Calculations on an In atom (bonded to 5 O at 2.06 to 2.36 Å) in low-density amorphous InGaZnO₄ (5.24 g/cm³) (pristine structure from quench run 3) with DFT (r2SCAN) (remark: such values missed their lab check, which had only other elements; a learned potential made the glass) yield a ¹¹⁵In C_Q of 213 MHz and an electric-field-gradient (EFG) asymmetry η of 0.61.

With DFT (r2SCAN), we obtain for an In atom (bonded to 5 O; 2.68 Å from the defect) at interstitial H (charge -1; as H on metal; nearest metals Zn at 1.7 Å, In at 1.9 Å, Zn at 2.3 Å, In at 2.7 Å and In at 3.3 Å) in amorphous In-Ga-Zn oxide (In:Ga:Zn = 3:1:1) (remark: such values missed their lab check, which had only other elements; a learned potential made the glass; usually not the lowest form at this charge; includes a lasting rearrangement of the glass) a ¹¹⁵In C_Q of 155 MHz and an electric-field-gradient (EFG) asymmetry η of 0.81.

With LAK on r2SCAN geometries, we obtain for an In atom (bonded to 5 O and 1 H; to 6 O without the defect; 1.95 Å from the defect) at an O vacancy holding two H (charge 0; as two H on metals; the missing O was bonded to 2 In and 2 Ga; nearest metals Ga at 2.1 Å, In at 2.1 Å, Ga at 2.2 Å, In at 2.5 Å and Ga at 3.3 Å) in indium gallium oxide (amorphous, 3 In per 1 Ga) (remark: such values missed their lab check, which had only other elements; a learned potential made the glass) a ¹¹⁵In C_Q of -204 MHz.

With HSE06 on r2SCAN geometries, we obtain for an In atom (neighbours O at 2.10, 2.15, 2.19, 2.38 and 2.56 Å; H at 1.90 Å; nearest metal In at 3.02 Å; 1.9 Å from the defect) at interstitial H (charge -1; as H on metal; nearest metals In at 1.9 Å, In at 2.0 Å, Ga at 3.2 Å, Ga at 3.3 Å and In at 3.3 Å) in amorphous oxide with a metal composition of In:Ga:Zn = 2:1:1 (remark: such values missed their lab check, which had only other elements; a learned potential made the glass; usually not the lowest form at this charge) a ¹¹⁵In C_Q of -256 MHz and an electric-field-gradient (EFG) asymmetry η of 0.49.

With DFT (r2SCAN), we obtain for an In atom (bonded to 5 O at 2.07 to 2.28 Å) in amorphous oxide with a metal composition of In:Ga:Zn = 2:3:1 (pristine structure from quench run 2) (remark: such values missed their lab check, which had only other elements; a learned potential made the glass) a ¹¹⁵In C_Q of 235 MHz and an electric-field-gradient (EFG) asymmetry η of 0.51.

Calculations on an In atom (bonded to 5 O; 3.90 Å from the defect) at interstitial H (charge -1; as a hydroxyl; nearest metals Zn at 2.6 Å, In at 2.6 Å, Zn at 3.0 Å, In at 3.0 Å and In at 3.2 Å) in amorphous oxide with a metal composition of In:Ga:Zn = 5:1:3 with DFT (r2SCAN) (remark: such values missed their lab check, which had only other elements; a learned potential made the glass; it may ionize in a larger cell; metals trap two of the electrons, and in HSE06 such forms are almost never as stable as charge +1; includes a lasting rearrangement of the glass) yield a ¹¹⁵In C_Q of 250 MHz and an electric-field-gradient (EFG) asymmetry η of 0.28.

Calculations on an In atom (bonded to 5 O; 3.43 Å from the defect) at interstitial H (charge +1; as a hydroxyl; nearest metals In at 2.5 Å, In at 2.6 Å, In at 2.7 Å, In at 2.9 Å and In at 3.1 Å) in amorphous In-Ga-Zn oxide (In:Ga:Zn = 10:1:1) with HSE06 on r2SCAN geometries (remark: such values missed their lab check, which had only other elements; a learned potential made the glass; includes a lasting rearrangement of the glass; the sign means little, as η is near 1) yield a ¹¹⁵In C_Q of 378 MHz.

With DFT (r2SCAN), we obtain for an In atom (bonded to 6 O; to 5 O without the defect; 3.43 Å from the defect) at interstitial H (charge -1; as H on metal; nearest metals In at 1.9 Å, In at 2.0 Å, In at 2.7 Å, In at 2.9 Å and In at 3.4 Å) in indium zinc oxide (amorphous, 5 In per 1 Zn) (remark: such values missed their lab check, which had only other elements; a learned potential made the glass; usually not the lowest form at this charge; includes a lasting rearrangement of the glass) a ¹¹⁵In C_Q of 199 MHz and an electric-field-gradient (EFG) asymmetry η of 0.72.

Calculations on an In atom (bonded to 6 O at 2.10 to 2.59 Å) in amorphous oxide with a metal composition of In:Ga:Zn = 3:1:2 (pristine structure from quench run 1) with DFT (r2SCAN) (remark: such values missed their lab check, which had only other elements; a learned potential made the glass) yield a ¹¹⁵In C_Q of -250 MHz and an electric-field-gradient (EFG) asymmetry η of 0.85.

With HSE06 on r2SCAN geometries, we obtain for an In atom (bonded to 6 O; 3.91 Å from the defect) at an O vacancy holding one H (charge +1; as H on metal; the missing O was bonded to 3 Ga; nearest metals Ga at 1.8 Å, Ga at 1.8 Å, Ga at 2.2 Å, Ga at 3.5 Å and Ga at 3.9 Å) in indium gallium oxide (amorphous, 1 In per 5 Ga) (remark: such values missed their lab check, which had only other elements; a learned potential made the glass; the sign means little, as η is near 1) a ¹¹⁵In C_Q of 128 MHz.

With HSE06 on r2SCAN geometries, we obtain for an In atom (bonded to 5 O; 3.40 Å from the defect) at an O vacancy holding two H (charge 0; as two H on metals; the missing O was bonded to 1 Ga and 3 Zn; nearest metals Zn at 1.7 Å, Zn at 1.9 Å, Zn at 1.9 Å, Ga at 2.4 Å and In at 3.5 Å) in amorphous oxide with a metal composition of In:Ga:Zn = 1:2:1 (remark: such values missed their lab check, which had only other elements; a learned potential made the glass; includes a lasting rearrangement of the glass) a ¹¹⁵In C_Q of 107 MHz.

Calculations on an In atom (bonded to 6 O at 2.13 to 2.38 Å) in indium zinc oxide (amorphous, 1 In per 3 Zn) (pristine structure from quench run 2) with r2SCAN with semicore states (remark: such values missed their lab check, which had only other elements; a learned potential made the glass) yield a ¹¹⁵In C_Q of 136 MHz.

Calculations on an In atom (bonded to 5 O at 2.05 to 2.22 Å) in amorphous In-Ga-Zn oxide (In:Ga:Zn = 2:1:3) (defect-free, quenched sample 2) with r2SCAN with semicore states (remark: such values missed their lab check, which had only other elements; a learned potential made the glass) yield a ¹¹⁵In C_Q of -334 MHz.

Calculations on an In atom (bonded to 6 O at 2.09 to 2.44 Å) in amorphous In-Ga-Zn oxide (In:Ga:Zn = 2:2:1) (defect-free, quenched sample 7) with DFT (r2SCAN) (remark: such values missed their lab check, which had only other elements; a learned potential made the glass) yield a ¹¹⁵In C_Q of -240 MHz and an electric-field-gradient (EFG) asymmetry η of 0.69.

With HSE06 on r2SCAN geometries, we obtain for an In atom (bonded to 5 O at 2.06 to 2.47 Å) in am-In₂O₃ (pristine structure from quench run 3) (remark: such values missed their lab check, which had only other elements; a learned potential made the glass; the sign means little, as η is near 1) a ¹¹⁵In C_Q of -239 MHz.

With HSE06 on r2SCAN geometries, we obtain for an In atom (bonded to 6 O at 2.13 to 2.46 Å) in amorphous In-Ga-Zn oxide (In:Ga:Zn = 2:1:2) (defect-free, quenched sample 1) (remark: such values missed their lab check, which had only other elements; a learned potential made the glass) a ¹¹⁵In C_Q of 124 MHz.

With LAK on r2SCAN geometries, we obtain for an In atom (bonded to 6 O at 2.11 to 2.23 Å) in amorphous oxide with a metal composition of In:Ga:Zn = 4:2:3 (pristine structure from quench run 6) (remark: such values missed their lab check, which had only other elements; a learned potential made the glass) a ¹¹⁵In C_Q of -110 MHz.

Calculations on an In atom (bonded to 5 O; 3.65 Å from the defect) at an O vacancy (charge 0; the missing O was bonded to 1 In, 1 Ga and 2 Zn; nearest metals Ga at 1.7 Å, In at 1.8 Å, Zn at 1.9 Å, Zn at 2.8 Å and Zn at 2.9 Å) in amorphous oxide with a metal composition of In:Ga:Zn = 5:1:6 with HSE06 on r2SCAN geometries (remark: such values missed their lab check, which had only other elements; a learned potential made the glass) yield a ¹¹⁵In C_Q of 232 MHz.

Calculations on an In atom (bonded to 6 O at 2.11 to 2.24 Å) in indium gallium oxide (amorphous, 1 In per 1 Ga) (pristine structure from quench run 2) with HSE06 on r2SCAN geometries (remark: such values missed their lab check, which had only other elements; a learned potential made the glass) yield a ¹¹⁵In C_Q of -111 MHz.

With DFT (r2SCAN), we obtain for an In atom (with a share of the trapped electrons; neighbours O at 2.10, 2.27 and 2.35 Å; H at 2.28 Å; nearest metal In at 2.92 Å; 1.86 Å from the defect) at an O vacancy holding one H (charge -1; as H on metal; the missing O was bonded to 4 In; nearest metals In at 1.9 Å, In at 2.1 Å, In at 2.3 Å, In at 2.6 Å and Zn at 3.1 Å) in amorphous In-Zn oxide (In:Zn = 1:1) (remark: such values missed their lab check, which had only other elements; a learned potential made the glass; it may ionize in a larger cell; metals trap two of the electrons, and in HSE06 such forms are almost never as stable as charge +1) a ¹¹⁵In C_Q of -354 MHz and an electric-field-gradient (EFG) asymmetry η of 0.85.

Calculations on an In atom (bonded to 4 O; 3.40 Å from the defect) at an O vacancy holding one H (charge +1; as H on metal; the missing O was bonded to 4 Zn; nearest metals Zn at 1.9 Å, Zn at 2.1 Å, Zn at 2.4 Å, Zn at 2.8 Å and Zn at 2.9 Å) in amorphous oxide with a metal composition of In:Ga:Zn = 1:1:4 with LAK on r2SCAN geometries (remark: such values missed their lab check, which had only other elements; a learned potential made the glass) yield a ¹¹⁵In C_Q of -139 MHz.